First-principles data

Formula & Symmetry & System & Theory & Result \\
\hline
intermetallic Pd$_5$Cu & Cmmm & - & SOGGA & density of states within about 0.2 eV of the Fermi level 1.430 states/eV per atom \\
WSi (tungsten silicide) & P2$_1$3 & lattice fixed to that of CrSi & OFR2 & density of states within about 0.2 eV of the Fermi level 0.469 states/eV per atom \\
intermetallic MgZrCo$_2$ & Fm$\bar{3}$m & - & MS1 & density of states within about 0.2 eV of the Fermi level 0.266 states/eV per atom; mean Fermi velocity 2.775 10⁵ m/s \\
MnPtZn2 & I4/mmm & at 3 GPa & DFT (LDA) & density of states within about 0.2 eV of the Fermi level 0.503 states/eV per atom; mean Fermi velocity 4.033 10⁵ m/s; spin polarisation near the Fermi level -54.30 %; largest spin moment on one atom 3.349 μB \\